YMnNi2As2 (P-3m1) by r²SCAN => magnetic moment 0.00 μB/atom
Pd2SnF12 (R-3) by r²SCAN => magnetic moment 0.00 μB/atom
LiRuO3 (R3c) by r²SCAN => magnetic moment 0.60 μB/atom
SrMgFe2 (Cmmm) by r²SCAN (remark: the magnetic order is undecided) => magnetic moment 1.35 μB/atom
Sr3O2 (P2_1/c) by r²SCAN (remark: the magnetic order is undecided) => magnetic moment 0.02 μB/atom
PdB (Fm-3m) by r²SCAN => magnetic moment 0.00 μB/atom
CaFeRuO4 (P2_1/m) by r2SCAN+U => magnetic moment 0.14 μB/atom
BiGaZrO5 (Pbam) by r2SCAN+rVV10 => magnetic moment 0.00 μB/atom
TaPtCu (Pnma) by r²SCAN (remark: the magnetic order is undecided) => magnetic moment 0.26 μB/atom
NaGaS2 (I-42d) by r2SCANh => magnetic moment 0.00 μB/atom
Zn2ZrGeN4 (P2_1/c) by r²SCAN => magnetic moment 0.00 μB/atom
Y4Zr4O5N4I6 (I-4m2) by r2SCAN+rVV10 => magnetic moment 0.00 μB/atom
Sr4Ti3VN8 (P4mm) by r²SCAN => magnetic moment 0.00 μB/atom
Ga2RuO6 (Pnnm) by r²SCAN => magnetic moment 0.00 μB/atom
K2GaAlS4 (I-4) by r²SCAN => magnetic moment 0.00 μB/atom
Co2Pd6B (Fm-3m) by r²SCAN => magnetic moment 0.00 μB/atom